Calculated properties

Measurements on Zn2SiO4 (willemite, R-3) find a band gap of 5.4 eV.
Task: estimate the LC-ωPBE result for orthorhombic Zn2SiO4 (Cmc21).
Answer: calculated electronic band gap 9.91 eV

Q: What does PBEsol give for orthorhombic Al6As5Sb (C222)?
A: The heat of formation is -0.37 eV/atom.

Q: What does SG4 give for trigonal YScInN3 (P3m1)?
A: The heat of formation is -1.15 eV/atom.

Task: estimate the HSE06 result for Cu2CdSnSeTe3 (Cm) (+3% uniaxial strain along [010]).
Answer: calculated lowest direct bandgap 0.612 eV, strain energy Es 4.576 meV/atom and uniaxial tensile stress (negative in compression) 1.670 GPa

Q: What does revTPSS give for PbBrI (R-3m) (-1% biaxial strain in the (0001) plane)?
A: The calculated electronic band gap is 2.22 eV.

Q: What does PBEsol give for monoclinic ordered Sc2Te2.5Se0.5 (C2)?
A: The polycrystalline shear wave velocity is 2.173 km/s and the Debye temperature ΘD from the average sound velocity is 237.4 K.

Q: What does SOGGA give for rhombohedral LiCa3Ru2Ga6 (R3m)?
A: The heat of formation is -0.39 eV/atom.

Task: estimate the rev-vdW-DF2 result for SnS (P3m1) (+0.75% biaxial strain in the (0001) plane) (remark: doubtful: it relaxed to a cell whose proportions differ from the given one's by over 8%).
Answer: strain energy Es 0.456 meV/atom and average in-plane stress (tensile positive) 0.394 GPa

Task: estimate the HSE06 result for Mg2GeZn2O5 (R3m).
Answer: me* 0.77 m_0

Task: estimate the PBEsol result for CsAuCdSe2 (Cmme).
Answer: calculated lowest direct bandgap 2.003 eV

Task: estimate the HSE06 result for orthorhombic CsTlSiCl5Br (Imm2).
Answer: volume per atom 30.2 Å³/atom

Q: What does r²SCAN give for monoclinic Fr6H2BrCl3 (Cm) (remark: without LO-TO splitting)?
A: The top zone-centre optical mode is 546 cm^-1.

Q: What does LDA give for rhombohedral HgHfI6 (R-3)?
A: The volume per atom is 34.2 Å³/atom.

Q: What does PBEsol give for rock salt SrO (Fm-3m) (+2.4% biaxial strain parallel to (110))?
A: The strain energy Es is 10.87 meV/atom and the average in-plane stress (tensile positive) is 4.291 GPa.

Task: estimate the HSE12s result for rhombohedral BaMgCu2 (R-3m) (with the lattice vectors of BaMgAu2).
Answer: D(E) averaged from about 0.2 eV below to about 0.2 eV above EF 0.502 states/eV per atom and ⟨vF⟩ 6.302 10⁵ m/s

Q: What does GW (G₀W₀@r2SCAN) give for rhombohedral CaGa2As2 (R-3m)?
A: The calculated electronic band gap is 0.52 eV.

Q: What does SG4 give for tetragonal V3Mo2Rh (P4/mmm) (remark: doubtful: it includes the strain energy of another functional's geometry)?
A: The heat of formation is -0.19 eV/atom.

Task: estimate the PBEsol result for half-Heusler CuMgSb (F-43m) (remark: doubtful).
Answer: D(E) averaged from about 0.4 eV below to about 0.4 eV above EF 0.134 states/eV per atom

Q: What does r²SCAN give for B19 TiAu (remark: without LO-TO splitting)?
A: The top zone-centre optical mode is 211 cm^-1.

Task: estimate the PET-MAD-S 1.6+D3(BJ) (machine-learned potential) result for trigonal HfTiSn2C4 (P3m1).
Answer: lowest zone-center optical phonon frequency (negative if imaginary) 65.57 cm^-1

Q: What does r²SCAN give for Hf4Cr (I4/m)?
A: The bulk modulus B0 is 111 GPa.

Task: estimate the OFR2 result for orthorhombic ScW5 (Cmmm).
Answer: D(E) averaged from about 0.2 eV below to about 0.2 eV above EF 0.643 states/eV per atom

Task: estimate the LDA result for orthorhombic ordered InP0.75Sb0.25 (Amm2).
Answer: heat of formation -0.15 eV/atom

Task: estimate the r²SCAN result for rhombohedral CaZrSb2 (R3m).
Answer: heat of formation -0.94 eV/atom

Task: estimate the r²SCAN result for hexagonal TaPt6Si4 (P-6m2).
Answer: mass density 14.63 g cm⁻³, mean nearest-neighbour distance 2.437 Å, length of lattice vector a 7.252 Å, unit-cell edge length c 3.647 Å and average of the 12 shortest interatomic distances from the Ta site 2.948 Å

Task: estimate the MACE-MPA-0 (machine-learned potential) result for tetragonal Ag2NiSn (P4/mmm).
Answer: lowest zone-center optical phonon frequency (negative if imaginary) 60.09 cm^-1

Q: What does HSE12 give for monoclinic RbNaAg4Au2S4 (C2/m)?
A: The reciprocal of the direction-averaged inverse hole effective mass is 0.599 m_0, the arithmetic mean of the Voigt and Reuss shear moduli is 3.26 GPa, the modulus of elasticity (Hill average) is 8.75 GPa, the largest normal-mode wavenumber at the simulation cell's Brillouin-zone center is 356.3 cm^-1, the Poisson's ratio νH in the Hill approximation is 0.343 and the polycrystalline longitudinal elastic wave velocity vl is 1.645 km/s.

Q: What does r²SCAN give for HfZrMoTe6 (P3m1) (remark: doubtful: it includes the strain energy of another functional's geometry)?
A: The heat of formation is -0.67 eV/atom.

Task: estimate the r²SCAN result for rhombohedral Pb4SnSe2Te3 (R3m).
Answer: heat of formation -0.52 eV/atom

Q: What does r²SCAN give for monoclinic Zn2Sn2BiP2As (C2)?
A: The volume per atom is 25.9 Å³/atom.

Task: estimate the evGW@r2SCAN result for monoclinic Cs2Cd2SSe2 (C2/m) (+2% biaxial strain parallel to (100)).
Answer: calculated lowest direct bandgap 2.976 eV

Task: estimate the PBEsol result for tetragonal PdNi4Zn5 (P4/mmm).
Answer: heat of formation -0.32 eV/atom